MnRu3Ga2 in P-3m1 by OFR2 => magnetization M 0.40 μ_B/atom
VH4O2Br2 in C2/m by DFT (LDA) (remark: not the ground state) => magnetization M 0.33 μ_B/atom